First-principles data

formula	system	method	remark	result
amorphous In-Ga-Zn oxide (In:Ga:Zn = 1:1:2)	Zn atom (bonded to 3 O and 2 H; to 4 O without the defect; 1.71 Å from the defect) at an O vacancy holding two H (charge 0; as two H on metals; the missing O was bonded to 1 In and 3 Zn; nearest metals Zn at 1.8 Å, In at 2.1 Å, Zn at 2.1 Å, Zn at 2.6 Å and Zn at 3.5 Å)	r²SCAN	not checked against measurements; a learned potential made the glass; with the core hole its sign may differ	initial-state ΔBE(Zn 1s) vs. the Zn mean in the defect-free film 0.48 eV; Zn 1s BE shift (initial state only, same atom, defective minus pristine) 0.71 eV
surface reaction NO_ads → N_ads + O_ads on the Si termination of PtSi(011) (cell parameters b < a < c)	-	RPBE//rev-vdW-DF2	-	energy barrier for the surface reaction from the adsorbed initial state 0.47 eV
amorphous SiO2 bearing 4.1 OH groups per square nanometer	C atom (in C12H33HfN4; bonded to 3 H and C; C-C 1.52 Å) of reacted Hf(NEtMe)4 (turned into C12H33HfN4 (with H from the slab, on O)), surface concentration Γ = 0.69 nm⁻²	HSE06 ΔSCF on r2SCAN+rVV10 geometries	not checked against measurements; one small patch, and a learned potential made the glass; the surface is metastable, as it has a lower form; other products may be lower	C 1s binding energy shift relative to C bonded to 3 H and one C in gas-phase Hf(NEtMe)4 0.07 eV
gas-phase dissociation Si(NH2)(OMe)3 → Si(NH2)(OMe)2 + OCH3	-	r2SCAN-D4//ωB97X-D3(BJ)	not checked against measurements	BDE(0 K) 4.92 eV
gas-phase reaction Hf(SiH3)(NMe2)3 → Hf(NMe2)3 + SiH3	-	r2SCAN-D4//PBE0-D3(BJ)	not checked against measurements	bond dissociation enthalpy at 298 K 281.4 kJ/mol
clean (111)-oriented platinum surface	one impact of a neutral 6.8 eV Xe atom, incident at 30° from the normal, on a line that passes 0.53 Å from Pt at the top and 0.58 Å from Pt 2.3 Å below the top, slab at 0 K, depths below the host's highest atom, negative above it	r2SCAN molecular dynamics	one trajectory, not a mean	projectile depth at 130.2 fs -1.82 angstrom; projectile depth at 172.2 fs -2.34 angstrom; projectile depth at 208.2 fs -2.87 angstrom; projectile depth at 244.2 fs -3.41 angstrom; projectile depth at 280.2 fs -3.94 angstrom
rock salt Al0.75Sc0.25N with Ge on 18.8% of the cation sites and compensating vacancies on 6.25% of the cation sites	stress-free, one quasi-random Al24Sc12Ge9N48 cell	r2SCAN+rVV10	-	cell volume normalized per cation site 18.58 Å^3
gas-phase dissociative electron attachment e⁻ + SnEt → Sn + C2H5⁻	-	B2GP-PLYP-D3(BJ)//ωB97X-D3(BJ)	not checked against measurements; an atom's spin-orbit lowering may be too small	0 K thermochemical threshold energy 2.37 eV